Crystal & Space group & Case & Theory & Result \\
\hline
MgPd$_{5}$Te & No. 123 & - & HSE12 & electronic density of states near the Fermi level (within about 0.4 eV) 0.203 states/eV per atom \\
1T-VS2 & P-3m1 & F substituting for S, 12.5% F & optPBE-vdW & electronic density of states near the Fermi level (within about 0.4 eV) 0.579 states/eV per atom; spin polarisation near the Fermi level -0.50 %; total spin magnetic moment of the cell 3.262 μ_B; max. atomic spin moment m$_{s}$ 1.057 μ_B \\
Ti2CoAl2 & I4mm & - & r2SCAN & electronic density of states near the Fermi level (within about 0.4 eV) 0.749 states/eV per atom \\
B$_{7}$N$_{5}$P$_{2}$ & No. 160 & substitutional Si impurity at the B site (site 5 of 7), 14.3% Si & GFN1-xTB (tight binding) & electronic density of states near the Fermi level (within about 0.4 eV) 0.088 states/eV per atom \\
PtNi$_{2}$Cu$_{3}$Al$_{6}$ & No. 42 & substitutional Pb impurity at the Al site (next to 6 Al, 2 Cu, 4 Ni and 2 Pt), 1 in 12 & BEEF-vdW & electronic density of states near the Fermi level (within about 0.4 eV) 0.256 states/eV per atom \\
Mg$_{2}$PdGa$_{3}$ & No. 194 & - & PBEsol & electronic density of states near the Fermi level (within about 0.4 eV) 0.274 states/eV per atom \\
AgRhF5 & C2/c & neutral F vacancy (site 1 of 3), 28-atom cell & r2SCAN+rVV10 & electronic density of states near the Fermi level (within about 0.4 eV) 0.442 states/eV per atom; spin polarisation near the Fermi level -64.03 %; total spin magnetic moment of the cell 4.997 μ_B; max. atomic spin moment m$_{s}$ 0.764 μ_B \\
PdAu$_{4}$SnAs$_{2}$ & No. 71 & - & HSE06 & electronic density of states near the Fermi level (within about 0.4 eV) 0.342 states/eV per atom \\
TiMo3Te8 & Pmm2 & - & rVV10 & electronic density of states near the Fermi level (within about 0.4 eV) 0.476 states/eV per atom \\
Ti$_{2}$TaCo$_{7}$Pt$_{2}$ & No. 10 & substitutional Rh impurity at the Co site (next to 8 Co, 2 Ta and 2 Ti), 1 in 14 & r2SCAN & electronic density of states near the Fermi level (within about 0.4 eV) 0.800 states/eV per atom \\
Co$_{10}$Ni$_{3}$Pt$_{3}$ & No. 44 & - & PBEsol & electronic density of states near the Fermi level (within about 0.4 eV) 1.114 states/eV per atom; spin polarisation near the Fermi level -60.39 %; max. atomic spin moment m$_{s}$ 1.725 μ_B; enthalpy of mixing ΔH$_{mix}$ from the Cmmm end members Co$_{5}$Pt$_{3}$ and Co$_{5}$Ni$_{3}$ 3.804 meV per atom \\
Sr$_{2}$Rh$_{5}$Ge$_{4}$ & No. 69 & neutral Ge antisite on the Rh site (site 3 of 3), 33-atom cell & HSE06 & electronic density of states near the Fermi level (within about 0.4 eV) 0.297 states/eV per atom \\